compound, space group, theory, modulus of rigidity (G) [GPa], elastic modulus (E) [GPa]
CuGePS, Pca21, DFT (r2SCAN), 47, 118
Ti6ZnGa, Pm-3, DFT (r2SCAN), 75, 185
MgSn2O5, Cmcm, DFT (r2SCAN), 67, 175
Hg2CdTeSe2, Cmc21, r²SCAN+rVV10, 13, 35